Calculated properties

lithium strontium orthosilicate (Li2SrSiO4) (#40) by an estimate of Ce³⁺'s light (r2SCAN+U ΔSCF and a learned potential's force constants) → estimated Stokes shift of Ce³⁺ 0.26 eV, estimated width of each of Ce³⁺'s two emission bands at 300 K 209 meV